{"compound": "O-vacancy defect near the Hf₀.₅Zr₀.₅O₂(100) (orthorhombic)/Al₂O₃ (amorphous) interface", "system": "at a depth of 0.7 Å in amorphous Al₂O₃ from interface 1", "method": "DFT-r2SCAN", "remark": "one site in one model; a lower structure may be missing; the same calculation in HSE06 missed its lab check", "Fermi energy, from the orthorhombic Hf₀.₅Zr₀.₅O₂ VBM, at which charge states +2 and +1 are equally stable [eV]": 3.60}